Relaxed structures from a DFT study of Ru(CH3C(CH)C(CH2)CH3)(CO)3 adsorbed on Al/Ru-terminated RuAl(110)

They can include metastable forms and reference structures, such as a clean host or a free molecule. Learned potentials proposed many of the starting structures, and made any amorphous part.

A slab (Al56C9H9O3Ru57), relaxed in rev-vdW-DF2 with the first 56 atoms held:
134
Lattice="14.6617 0 0 -4.8872 12.0953 0 0 0 25" pbc="T T F"
Al 3.665 0 6
Al 10.996 0 6
Ru 1.222 0.864 6
Ru 8.553 0.864 6
Al 6.109 1.728 6
Al 13.44 1.728 6
Ru 3.665 2.592 6
Ru 10.996 2.592 6
Al 1.222 3.456 6
Al 8.553 3.456 6
Ru -1.222 4.32 6
Ru 6.109 4.32 6
Al 3.665 5.184 6
Al 10.996 5.184 6
Ru 1.222 6.048 6
Ru 8.553 6.048 6
Al -1.222 6.912 6
Al 6.109 6.912 6
Ru 3.665 7.776 6
Ru 10.996 7.776 6
Al 1.222 8.639 6
Al 8.553 8.639 6
Ru -1.222 9.503 6
Ru 6.109 9.503 6
Al -3.665 10.367 6
Al 3.665 10.367 6
Ru 1.222 11.231 6
Ru 8.553 11.231 6
Al 0 0 8.116
Al 7.331 0 8.116
Ru 4.887 0.864 8.116
Ru 12.218 0.864 8.116
Al 2.444 1.728 8.116
Al 9.774 1.728 8.116
Ru 0 2.592 8.116
Ru 7.331 2.592 8.116
Al 4.887 3.456 8.116
Al 12.218 3.456 8.116
Ru 2.444 4.32 8.116
Ru 9.774 4.32 8.116
Al 0 5.184 8.116
Al 7.331 5.184 8.116
Ru -2.444 6.048 8.116
Ru 4.887 6.048 8.116
Al 2.444 6.912 8.116
Al 9.774 6.912 8.116
Ru 0 7.776 8.116
Ru 7.331 7.776 8.116
Al -2.444 8.639 8.116
Al 4.887 8.639 8.116
Ru 2.444 9.503 8.116
Ru 9.774 9.503 8.116
Al 0 10.367 8.116
Al 7.331 10.367 8.116
Ru -2.444 11.231 8.116
Ru 4.887 11.231 8.116
Al 3.661 0.001 10.208
Al 10.988 0.013 10.222
Ru 1.225 0.873 10.198
Ru 8.556 0.851 10.235
Al 6.111 1.731 10.203
Al 13.44 1.73 10.219
Ru 3.668 2.596 10.212
Ru 11.01 2.588 10.24
Al 8.553 3.447 10.197
Al 1.229 3.462 10.221
Ru -1.214 4.319 10.212
Ru 6.101 4.324 10.21
Al 3.676 5.196 10.236
Al 11.007 5.188 10.204
Ru 1.219 6.048 10.208
Ru 8.553 6.048 10.219
Al -1.228 6.912 10.195
Al 6.119 6.906 10.248
Ru 3.659 7.775 10.199
Ru 10.997 7.788 10.211
Al 1.217 8.638 10.206
Al 8.549 8.624 10.236
Ru -1.22 9.503 10.21
Ru 6.099 9.486 10.206
Al -3.663 10.367 10.229
Al 3.648 10.371 10.21
Ru 1.213 11.231 10.204
Ru 8.555 11.235 10.208
Al 4.864 8.671 12.238
Al 7.268 10.374 12.164
Al 7.276 0.014 12.337
Ru 4.873 0.886 12.293
Al 2.44 1.74 12.347
Ru 0.018 2.586 12.296
Ru 7.331 2.598 12.295
Ru 2.466 4.326 12.305
Ru 9.797 4.285 12.291
Al 0.029 5.163 12.349
Al 7.367 5.151 12.29
Ru -2.41 6.051 12.3
Al 2.456 6.904 12.329
Al 9.824 6.851 12.287
Ru -0.019 7.755 12.287
Al -2.464 8.663 12.34
Ru 2.396 9.491 12.289
Ru 9.745 9.461 12.344
Al -0.016 10.372 12.341
Ru -2.431 11.249 12.308
Al -4.862 12.069 12.295
Ru 12.253 0.87 12.446
Al 9.778 1.713 12.353
Al 4.897 3.492 12.355
Al 12.243 3.465 12.354
Ru 4.952 6.092 12.387
Ru 4.78 11.224 12.444
Ru 7.399 7.77 12.636
C 7.96 9.494 14.043
C 5.723 7.527 14.15
H 9.013 10.006 14.079
H 4.991 6.669 14.336
C 12.788 0.684 14.432
C 4.547 10.755 14.373
Ru 6.639 11.164 14.431
H 5.253 8.463 14.502
C 7.029 7.24 14.747
C 8.08 8.213 14.735
O 13.396 1.313 15.236
O 3.744 10.481 15.206
H 6.419 5.234 15.266
H 8.181 5.467 15.318
H 9.748 6.92 15.338
H 10.122 8.658 15.303
C 7.214 5.952 15.51
C 9.336 7.923 15.524
C 6.774 10.57 16.218
H 7.159 6.166 16.592
H 9.095 7.989 16.599
O 6.886 10.114 17.279

A slab (Al56C9H9O3Ru57), relaxed in rev-vdW-DF2 with the first 56 atoms held:
134
Lattice="14.6617 0 0 -4.8872 12.0953 0 0 0 25" pbc="T T F"
Al 3.665 0 6
Al 10.996 0 6
Ru 1.222 0.864 6
Ru 8.553 0.864 6
Al 6.109 1.728 6
Al 13.44 1.728 6
Ru 3.665 2.592 6
Ru 10.996 2.592 6
Al 1.222 3.456 6
Al 8.553 3.456 6
Ru -1.222 4.32 6
Ru 6.109 4.32 6
Al 3.665 5.184 6
Al 10.996 5.184 6
Ru 1.222 6.048 6
Ru 8.553 6.048 6
Al -1.222 6.912 6
Al 6.109 6.912 6
Ru 3.665 7.776 6
Ru 10.996 7.776 6
Al 1.222 8.639 6
Al 8.553 8.639 6
Ru -1.222 9.503 6
Ru 6.109 9.503 6
Al -3.665 10.367 6
Al 3.665 10.367 6
Ru 1.222 11.231 6
Ru 8.553 11.231 6
Al 0 0 8.116
Al 7.331 0 8.116
Ru 4.887 0.864 8.116
Ru 12.218 0.864 8.116
Al 2.444 1.728 8.116
Al 9.774 1.728 8.116
Ru 0 2.592 8.116
Ru 7.331 2.592 8.116
Al 4.887 3.456 8.116
Al 12.218 3.456 8.116
Ru 2.444 4.32 8.116
Ru 9.774 4.32 8.116
Al 0 5.184 8.116
Al 7.331 5.184 8.116
Ru -2.444 6.048 8.116
Ru 4.887 6.048 8.116
Al 2.444 6.912 8.116
Al 9.774 6.912 8.116
Ru 0 7.776 8.116
Ru 7.331 7.776 8.116
Al -2.444 8.639 8.116
Al 4.887 8.639 8.116
Ru 2.444 9.503 8.116
Ru 9.774 9.503 8.116
Al 0 10.367 8.116
Al 7.331 10.367 8.116
Ru -2.444 11.231 8.116
Ru 4.887 11.231 8.116
Ru 1.224 0.87 10.209
Ru 8.542 0.863 10.203
Al 6.114 1.722 10.233
Al 13.432 1.716 10.248
Ru 3.669 2.585 10.205
Ru 10.997 2.589 10.241
Al 1.231 3.461 10.191
Al 8.554 3.463 10.227
Ru -1.212 4.33 10.197
Ru 6.116 4.299 10.213
Al 3.674 5.175 10.2
Al 11 5.186 10.23
Ru 1.229 6.047 10.205
Ru 8.561 6.04 10.214
Al -1.223 6.905 10.237
Al 6.106 6.899 10.198
Ru 3.655 7.774 10.201
Ru 11.01 7.768 10.212
Al 1.208 8.625 10.204
Al 8.558 8.638 10.193
Ru -1.221 9.502 10.208
Ru 6.105 9.492 10.21
Al -3.663 10.368 10.199
Al 3.688 10.372 10.215
Ru 1.229 11.215 10.215
Ru 8.551 11.243 10.22
Al -1.214 12.091 10.219
Al 6.103 12.077 10.282
Al 9.774 1.602 12.218
Al 12.35 3.416 12.241
Al -0.004 0.031 12.327
Al 7.355 0.014 12.338
Ru 4.909 0.853 12.307
Al 2.492 1.705 12.345
Ru 0.102 2.614 12.291
Al 4.883 3.444 12.337
Ru 2.446 4.323 12.296
Al -0.005 5.21 12.321
Al 7.297 5.252 12.297
Ru 4.865 6.041 12.292
Al 2.431 6.918 12.34
Al 9.73 6.958 12.297
Ru 0.001 7.788 12.313
Ru 7.31 7.81 12.284
Al -2.44 8.631 12.344
Al 4.851 8.61 12.303
Ru 2.414 9.507 12.266
Ru 9.781 9.507 12.284
Al 7.328 10.385 12.263
Ru -2.464 11.218 12.299
Ru 7.367 2.634 12.398
Ru 12.177 6.022 12.4
Al -0.021 10.376 12.35
Ru 12.206 0.874 12.541
Ru 9.724 4.396 12.518
Ru 4.864 11.155 12.509
C 8.939 3.061 13.898
C 11.226 4.708 13.909
Ru 10.901 2.705 14.313
O 7.905 2.869 14.562
O 11.721 5.6 14.606
C 5.657 11.061 14.63
C 4.422 11.779 14.592
C 12.094 1.059 14.675
C 6.99 11.749 14.674
H 9.315 0.761 14.784
H 8.293 9.953 14.76
H 6.336 8.975 14.943
H 3.556 11.276 15.033
H 13.022 1.35 15.186
H 4.597 9.252 15.172
H 9.075 11.482 15.212
C 5.592 9.698 15.311
C 8.131 10.925 15.263
C 10.661 2.98 16.186
H 7.917 10.701 16.322
H 5.754 9.823 16.397
O 10.508 3.137 17.319

A slab (Al56C9H9O3Ru57), relaxed in rev-vdW-DF2 with the first 56 atoms held:
134
Lattice="14.6617 0 0 -4.8872 12.0953 0 0 0 25" pbc="T T F"
Al 3.665 0 6
Al 10.996 0 6
Ru 1.222 0.864 6
Ru 8.553 0.864 6
Al 6.109 1.728 6
Al 13.44 1.728 6
Ru 3.665 2.592 6
Ru 10.996 2.592 6
Al 1.222 3.456 6
Al 8.553 3.456 6
Ru -1.222 4.32 6
Ru 6.109 4.32 6
Al 3.665 5.184 6
Al 10.996 5.184 6
Ru 1.222 6.048 6
Ru 8.553 6.048 6
Al -1.222 6.912 6
Al 6.109 6.912 6
Ru 3.665 7.776 6
Ru 10.996 7.776 6
Al 1.222 8.639 6
Al 8.553 8.639 6
Ru -1.222 9.503 6
Ru 6.109 9.503 6
Al -3.665 10.367 6
Al 3.665 10.367 6
Ru 1.222 11.231 6
Ru 8.553 11.231 6
Al 0 0 8.116
Al 7.331 0 8.116
Ru 4.887 0.864 8.116
Ru 12.218 0.864 8.116
Al 2.444 1.728 8.116
Al 9.774 1.728 8.116
Ru 0 2.592 8.116
Ru 7.331 2.592 8.116
Al 4.887 3.456 8.116
Al 12.218 3.456 8.116
Ru 2.444 4.32 8.116
Ru 9.774 4.32 8.116
Al 0 5.184 8.116
Al 7.331 5.184 8.116
Ru -2.444 6.048 8.116
Ru 4.887 6.048 8.116
Al 2.444 6.912 8.116
Al 9.774 6.912 8.116
Ru 0 7.776 8.116
Ru 7.331 7.776 8.116
Al -2.444 8.639 8.116
Al 4.887 8.639 8.116
Ru 2.444 9.503 8.116
Ru 9.774 9.503 8.116
Al 0 10.367 8.116
Al 7.331 10.367 8.116
Ru -2.444 11.231 8.116
Ru 4.887 11.231 8.116
Al 3.675 0.004 10.202
Al 10.988 0.003 10.211
Ru 1.231 0.87 10.202
Ru 8.545 0.859 10.221
Al 6.101 1.721 10.206
Al 13.444 1.729 10.215
Ru 3.663 2.593 10.21
Ru 11.009 2.588 10.228
Al 1.223 3.456 10.21
Al 8.555 3.452 10.194
Ru -1.216 4.324 10.21
Ru 6.102 4.318 10.203
Al 3.659 5.178 10.199
Al 10.997 5.184 10.2
Ru 1.218 6.044 10.213
Ru 8.543 6.047 10.209
Al -1.223 6.916 10.198
Al 6.118 6.915 10.222
Ru 3.666 7.766 10.215
Ru 10.999 7.788 10.212
Al 1.223 8.633 10.213
Ru -1.217 9.51 10.207
Ru 6.115 9.511 10.247
Al -3.664 10.364 10.214
Al 3.666 10.356 10.216
Ru 1.222 11.223 10.206
Ru 8.548 11.233 10.233
Al 8.547 8.625 10.28
Al 7.307 0.009 12.325
Ru 4.885 0.866 12.307
Al 2.441 1.743 12.349
Al 9.748 1.745 12.31
Ru 0.011 2.59 12.29
Ru 7.315 2.618 12.286
Al 4.869 3.456 12.338
Al 12.215 3.502 12.341
Ru 2.44 4.333 12.305
Ru 9.749 4.321 12.285
Al 7.294 5.194 12.31
Ru 4.845 6.044 12.28
Ru -2.437 6.064 12.291
Al 9.781 6.894 12.272
Ru -0.026 7.762 12.3
Al 4.906 8.641 12.349
Al -2.445 8.675 12.316
Ru 2.428 9.49 12.294
Al 0.003 10.363 12.347
Al 7.356 10.383 12.295
Ru -2.427 11.26 12.281
Al -4.877 12.085 12.298
Ru 12.195 0.948 12.438
Al -0.001 5.175 12.353
Al 2.419 6.925 12.352
Ru 9.748 9.472 12.428
Ru 7.322 7.729 12.507
Ru 4.862 11.236 12.468
C 8.762 10.5 14.159
C 4.568 11.524 14.274
C 12.051 1.264 14.393
C 6.733 8.28 14.54
C 9.147 9.153 14.529
C 8.147 8.045 14.586
H 9.481 11.237 14.55
Ru 6.822 11.339 14.636
H 6.353 9.32 14.714
H 9.522 6.354 14.96
H 6.084 7.563 15.055
O 12.07 2.099 15.244
H 7.805 6.005 15.24
C 8.574 6.784 15.325
H 10.899 8.079 15.315
H -3.598 9.847 15.271
C 10.356 9.025 15.446
O 4.5 11.745 15.443
C 7.706 11.396 16.297
H 8.709 7.015 16.397
H 10.024 9.079 16.501
O 8.281 11.428 17.299
